Compound  Symmetry  Case  Method  Mean nearest-neighbor separation [Å]  d_min(Sb–first shell) [Å]  Maximum first-shell Sb–neighbour separation r_max [Å]
InAu₆Sb  Pmm2, orthorhombic  +3% uniaxial strain along [100], other dimensions held  r²SCAN  2.894  2.853  3.123